Computed values

Hf3VCo4Si4 [Pm] | DFT-PBEsol | density of states within about 0.4 eV of the Fermi level: 0.715 states/eV per atom | energy of mixing from HfCoSi and VCoSi in the Pnma structure: 15.66 meV/atom
Hf3Zr3Nb2N8 [C2/m], neutral N vacancy (site 3 of 4), 48-atom cell | MS1 | density of states within about 0.4 eV of the Fermi level: 0.328 states/eV per atom
1T'-tantalum(IV) telluride, Sn at the Te position (Sn<sub>Te</sub>) (site 1 of 3), x_Sn = 8.33% | r²SCAN+SOC | density of states within about 0.4 eV of the Fermi level: 0.475 states/eV per atom
V<sub>5</sub>TiSb<sub>2</sub> [P-4m2], neutral vanadium antisite on the Ti site, cell size N<sub>atoms</sub> = 32 | hybrid DFT (HSE06) | density of states within about 0.4 eV of the Fermi level: 0.562 states/eV per atom
PdPtTiMg [F-43m] | TM | density of states within about 0.4 eV of the Fermi level: 0.766 states/eV per atom
CuLa<sub>3</sub>N<sub>3</sub> [P4/mmm], neutral vacant La site (Va<sub>La</sub>) (6-fold site), cell size N<sub>atoms</sub> = 28 | DFT (r2SCAN) | density of states within about 0.4 eV of the Fermi level: 0.158 states/eV per atom
NbWRu2O8 [Pmmm], neutral O vacancy (next to 2 Ru and 1 W), 36-atom cell | DFT-PBEsol | density of states within about 0.4 eV of the Fermi level: 0.565 states/eV per atom
HfPt2Ni [P4/mmm], Au substituting for Ni, 12.5% Au | DFT (r2SCAN) | density of states within about 0.4 eV of the Fermi level: 0.392 states/eV per atom